1. AgV<sub>4</sub>S<sub>8</sub>(001) surface (No. 119), 9.6 Å film: DFT-PBEsol density of states within about 0.2 eV of the Fermi level 0.569 states/eV per atom, spin polarisation near the Fermi level -15.26 %, largest spin moment on one atom 0.539 μB
2. Cd5HgO6 (C2/m): HSE06+D3(BJ) (remark: doubtful: it includes the strain energy of another functional's geometry) energy of mixing from HgO and CdO in the C2/c structure 26.36 meV/atom
3. ZnCuPt<sub>2</sub>(100) surface (No. 139), 4.0 Å film: r2SCAN+SOC (remark: doubtful: it includes the strain energy of another functional's geometry) surface energy 1.94 J/m2
4. TiNi2Sn (Fm-3m), Sb substituting for Sn, 1 in 8: DFT-HSE06 density of states within about 0.4 eV of the Fermi level 0.359 states/eV per atom
5. HfS<sub>2</sub> (No. 166), atomically thin sheet, 4 layers: rVV10 mean electron effective mass 0.44 m_e
6. YNa<sub>2</sub>KBrCl<sub>5</sub> (No. 1): PET-MAD-S 1.6 (machine-learned potential) shear modulus (Hill average) 7.50 GPa, Young's modulus (Hill average) 19.83 GPa, highest zone-centre vibration of the computed cell 264.4 cm⁻¹, energy of mixing from KNa2YCl6 and KNa2YBr6 in the R3 structure -1.876 meV/atom, Poisson's ratio (Hill average) 0.322, longitudinal speed of sound in a polycrystal 3.408 km/s
7. InZnAg<sub>2</sub>(100) surface (No. 139), 8.3 Å film: PET-OMat-S (machine-learned potential) surface energy 0.65 J/m2
8. ordered CdSe<sub>0.875</sub>Te<sub>0.125</sub> (No. 6), Se<sub>i</sub><sup>0</sup>, 32-atom cell, from the pure elements: SG4 (remark: doubtful: it includes the strain energy of another functional's geometry) formation energy 1.11 eV
9. Ba2PdGa2 (C2/m), (010) surface, 8.6 Å film: DFT-PBEsol mean distance to the nearest neighbour 2.801 Å, distance between the film's outermost nuclei 7.116 Å, shortest distance between two atoms 2.439 Å
10. Zr<sub>6</sub>C<sub>5</sub>O (No. 12): DFT-r2SCAN lattice constant a 5.751 Å, lattice constant b 9.957 Å, lattice constant c 5.747 Å, density 6.675 g/cm³, mean distance to the nearest neighbour 2.311 Å, β of the conventional cell 109.5 °
11. HfGa2 (Cmmm), (100) surface, 7.9 Å film: DFT-PBEsol work function 4.28 eV
12. CuPt<sub>5</sub> (No. 12): WC density of states within about 0.2 eV of the Fermi level 1.196 states/eV per atom